DFT results

AuPt2Ba2 (C2/c, monoclinic) by DFT (r2SCAN) -> CIE L* 72, CIELAB red-green coordinate a* 1, CIE b* 2, metric chroma C*ab 2
Sn6InBa (Amm2, orthorhombic) by DFT (r2SCAN) -> CIE L* 87, CIELAB red-green coordinate a* 0.00, CIE b* 2, metric chroma C*ab 2
SnNb2Ti (P42/mmc, tetragonal) by DFT (r2SCAN) -> CIE L* 79, CIELAB red-green coordinate a* 2, CIE b* 2, metric chroma C*ab 3
ordered TaTe0.5S1.5 (Imm2, orthorhombic) by r2SCAN+rVV10 -> CIE L* 59, CIELAB red-green coordinate a* -7, CIE b* -3, metric chroma C*ab 8
Mo5Sc (Cmmm, orthorhombic) by DFT (r2SCAN) -> CIE L* 83, CIELAB red-green coordinate a* 0.00, CIE b* 1, metric chroma C*ab 1
BiAl2Au2 (I4/mmm, tetragonal) by DFT (r2SCAN) -> CIE L* 87, CIELAB red-green coordinate a* 1, CIE b* 1, metric chroma C*ab 1
Rh6Ti2H (Fm-3m, cubic) by DFT (r2SCAN) -> CIE L* 84, CIELAB red-green coordinate a* 4, CIE b* -5, metric chroma C*ab 6
In3Pt4Ba2Sb (P-4m2, tetragonal) by DFT (r2SCAN) -> CIE L* 82, CIELAB red-green coordinate a* 0.00, CIE b* 14, metric chroma C*ab 14
Ir4Nb3Mg (P4/mmm, tetragonal) by DFT (r2SCAN) -> CIE L* 80, CIELAB red-green coordinate a* -2, CIE b* -1, metric chroma C*ab 3
GaCu3 (P63/mmc, hexagonal) by DFT (r2SCAN) -> CIE L* 82, CIELAB red-green coordinate a* 15, CIE b* 14, metric chroma C*ab 21
VThB4 (Cmmm, orthorhombic) by DFT (r2SCAN) -> CIE L* 72, CIELAB red-green coordinate a* -1, CIE b* 1, metric chroma C*ab 2
In4Ni3 (C2/m, monoclinic) by DFT (r2SCAN) -> CIE L* 76, CIELAB red-green coordinate a* 6, CIE b* 0.00, metric chroma C*ab 6